compound, space group, case, functional, mean lattice thermal conductivity at 300 K by the Boltzmann equation in HSE06 [W/(m K)], lattice thermal conductivity in its worst direction at 300 K by the Boltzmann equation in HSE06 [W/(m K)], ratio of the best direction's lattice thermal conductivity to the worst's at 300 K by the Boltzmann equation in HSE06, "mean width of the phonons, as a share of their frequency, in HSE06 at 300 K [%]", share of the lattice thermal conductivity that is tunnelling between modes at 300 K by the Boltzmann equation in HSE06 [%]
rhombohedral Li4Al3Te6I, R3, temperature: 300, Boltzmann equation in the hybrid HSE06, 4.11, 3.95, 1.12, 1.6, 2.17